First-principles data

r²SCAN+rVV10 gives Ni2Y2Li (space group P4/mbm) a ΔE_f of -0.21 eV atom⁻¹.

HSE06+D3 gives BeIF (space group Cmc21) a ΔE_f of -1.96 eV atom⁻¹.

DFT-PBE predicts that TiB12 (space group Fm-3m) has a ΔE_f of -0.10 eV atom⁻¹.

r²SCAN+rVV10 gives Cs2ZnMn2Se4 (space group P42/nnm) a ΔE_f of -1.16 eV atom⁻¹.

r²SCAN+U gives TcVO4 (space group Pc) a ΔE_f of -2.09 eV atom⁻¹.

r²SCAN+rVV10 predicts that InTlP2Se6 (space group P-1) has a ΔE_f of -0.37 eV atom⁻¹.

r²SCAN+rVV10 gives ReInTl2O6 (space group Fm-3m) a ΔE_f of -1.51 eV atom⁻¹.

DFT-r2SCAN predicts that InCrO3 (space group Pnma) has a ΔE_f of -2.10 eV atom⁻¹.

DFT-r2SCAN gives CoLaSiH (space group P4/nmm) a ΔE_f of -0.70 eV atom⁻¹.

DFT-r2SCAN gives orthorhombic SnCsBr3 (space group Pnma) a ΔE_f of -1.36 eV atom⁻¹.

DFT-r2SCAN gives rutile PdO2 a ΔE_f of -0.40 eV atom⁻¹.

r²SCAN+U gives Fe7TiO12 (space group Cm) a ΔE_f of -1.88 eV atom⁻¹.